First-principles data

At the r²SCAN level, Pd on the Pt site (Pd_Pt) (site 2 of 2) in Pt₂Al (Pnma) (6.25% Pd) shows a lattice parameter along the a axis of 5.415 Å, a cell parameter along the b axis of 4.078 Å, a c-axis lattice parameter of 7.920 Å, a doped-site bond distance d_avg, averaged over the 13 nearest neighbours of 2.797 Å and a relative variation of the volume per atom of -0.116 %.
According to r²SCAN, Al on the Ge site (Al_Ge) in Hf₂Ti₂GeSi₇ (C2) (1 in 4) has a lattice parameter along the a axis of 8.746 Å, a cell parameter along the b axis of 8.490 Å, a c-axis lattice parameter of 4.941 Å, a doped-site bond distance d_avg, averaged over the 14 nearest neighbours of 2.900 Å and a relative variation of the volume per atom of 0.135 %.
At the r²SCAN+rVV10 level, HMnCl3 (P-1) (remark: not the ground state) shows a lattice parameter along the a axis of 3.642 Å, a cell parameter along the b axis of 7.054 Å, a c-axis lattice parameter of 8.639 Å, a mass per unit volume of 2.630 g/cc, a nearest-neighbor distance averaged over all atoms of 1.940 Å and a mean layer spacing of 6.122 Å.
According to r²SCAN, Pt₆AuGa (P4/mmm) has a lattice parameter along the a axis of 3.948 Å and a c-axis lattice parameter of 7.886 Å.
At the GGA-PBEsol level, a (110) surface slab of Hf₂RhZn (about 9 Å thick) shows a lattice parameter along the a axis of 4.641 Å, a cell parameter along the b axis of 6.361 Å, a nearest-neighbor distance averaged over all atoms of 2.724 Å and a separation of the outermost nuclei along the surface normal of 7.250 Å.
At the r²SCAN level, Au on the Rh site (Au_Rh) in Rh₃Pt (Pm-3m) (1 in 24) shows a lattice parameter along the a axis of 3.846 Å, a doped-site bond distance d_avg, averaged over the 12 nearest neighbours of 2.761 Å and a relative variation of the volume per atom of 0.831 %.
According to r²SCAN, KBiS₂ (P-3m1) has a lattice parameter along the a axis of 4.096 Å, a c-axis lattice parameter of 7.591 Å, a mass per unit volume of 4.701 g/cc, a nearest-neighbor distance averaged over all atoms of 2.948 Å and a minimum atomic pair distance r_min of 2.854 Å.
At the r²SCAN level, NbW3Si8 (P4/mmm) shows a lattice parameter along the a axis of 3.222 Å and a c-axis lattice parameter of 15.82 Å.
At the r²SCAN level, Pd₅Te (Cmmm) shows a lattice parameter along the a axis of 4.135 Å, a cell parameter along the b axis of 11.44 Å, a c-axis lattice parameter of 4.059 Å, a mass per unit volume of 11.41 g/cc, a nearest-neighbor distance averaged over all atoms of 2.780 Å and a minimum atomic pair distance r_min of 2.777 Å.
According to HSE, SrScAgSSe₂ (Cmcm) has a lattice parameter along the a axis of 4.049 Å, a cell parameter along the b axis of 13.45 Å, a c-axis lattice parameter of 10.15 Å, a mass per unit volume of 5.170 g/cc, a nearest-neighbor distance averaged over all atoms of 2.644 Å and a minimum atomic pair distance r_min of 2.496 Å.
According to GGA-PBEsol, Si on the C site (Si_C) (next to 2 Ta, 1 W and 3 Zr) in Zr₃Ta₂WC₆ (P1) (1 in 18) has a lattice parameter along the a axis of 3.241 Å, a cell parameter along the b axis of 6.468 Å, a c-axis lattice parameter of 7.199 Å, a doped-site bond distance d_avg, averaged over the 6 nearest neighbours of 2.450 Å and a relative variation of the volume per atom of 2.918 %.
At the r²SCAN level, Ti₁₆FeCo₁₅ (Fm-3m) shows a lattice parameter along the a axis of 11.95 Å.